DFT results

compound & space group & system & functional & remark & result \\
\hline
Sc6Sb2PS3 & C2/m & - & r²SCAN & - & near-Fermi-level density of states (DOS, window half-width ≈ 0.4 eV) 0.413 states/eV per atom; frequency of the highest optical mode at Γ in the computed cell 314.5 1/cm \\
Cl$_{2}$HgMn & C2/m & - & TASK & doubtful & effective mass of electrons 2.37 m_e \\
CaI$_{6}$K$_{2}$Mg & Pm & - & mBJ & - & effective mass of electrons 0.65 m_e \\
Cl$_{3}$IPt & C2/m & - & HISS+SOC & - & calculated E$_{gap}$ 1.65 eV \\
Hf3Au6Zn2Ga & Immm & on the lattice of Hf3Rh6Zn2Ga & MACE-MPA-0 (machine-learned potential) & without LO-TO splitting & ω$_{max}$(Γ) 221 1/cm \\
BaBr$_{4}$Sr$_{3}$Te$_{2}$ & Pm & - & LDA (VWN) & doubtful: it includes the strain energy of another functional's geometry & formation energy referenced to the R-3m phases of Sr$_{2}$TeBr$_{2}$ and Ba$_{2}$TeBr$_{2}$ 3.366 meV/atom \\
Hf3TiO8 & C2/m & on the lattice of Hf3ZrO8 & r²SCAN & - & lowest zone-center optical phonon frequency (negative if imaginary) -109.8 1/cm \\
Mo2WB6 & R-3m & - & vdW-DF3-opt1 & - & cell volume per atom 8.7 Å³/atom \\
C$_{2}$Ge$_{7}$Sn & I-4m2 & +2% (100) biaxial strain & r²SCAN & - & lowest zone-center optical phonon frequency (negative if imaginary) 42.32 1/cm \\
AlMo$_{2}$Rh & Pmm2 & - & GGA-PBEsol & - & near-Fermi-level density of states (DOS, window half-width ≈ 0.2 eV) 0.633 states/eV per atom; mean magnitude of the group velocity on the Fermi surface 3.567 10⁵ m/s; direction-averaged Drude plasma frequency 4.628 eV; direction-averaged ρλ 10.92 10⁻¹⁶ Ω m² \\
InMo$_{3}$ & P4/mmm & - & DFT-LDA & - & near-Fermi-level density of states (DOS, window half-width ≈ 0.2 eV) 0.657 states/eV per atom; mean magnitude of the group velocity on the Fermi surface 3.307 10⁵ m/s \\
B$_{4}$LuY$_{3}$ & Cm & -1.6% (001) biaxial strain & MACE-MPA-0 (machine-learned potential) & - & lowest zone-center optical phonon frequency (negative if imaginary) 77.39 1/cm \\
In$_{2}$Mg$_{2}$O$_{5}$ & R3m & -1.5% uniaxial strain parallel to [0001] & TASK & - & calculated E$_{gap}$ 2.91 eV \\
Al$_{2}$Hg & Fm-3m & - & r²SCAN+SOC & - & near-Fermi-level density of states (DOS, window half-width ≈ 0.4 eV) 0.235 states/eV per atom \\
Na3Ag2AuF6 & C2/m & +1.6% biaxial strain in the (001) plane & SevenNet-0 (machine-learned potential) & - & cell volume per atom 16.8 Å³/atom \\
Ca$_{2}$MgS$_{3}$ & P-3m1 & - & M06-2X & - & calculated E$_{gap}$ 5.91 eV \\